r2SCAN with hybrid band edges gives amorphous Al0.8La0.2O1.5 in contact with 1L-WSe2 (remark: a learned potential made the glass; this method failed its lab check) a conduction band offset (Al0.8La0.2O1.5 relative to WSe2) of 1.882 eV and a valence band offset (hole barrier) of 3.079 eV.
r2SCAN+rVV10 predicts that tetragonal InGaAs2(100) [zincblende (110)]/tetragonal InGaP2(112) [zincblende (110)], fit 4 has a separation work of 1.69 J m⁻², a distance between the closest film and substrate atoms of 2.36 Å and an interfacial dipole step Δ_dip of 0.09 eV.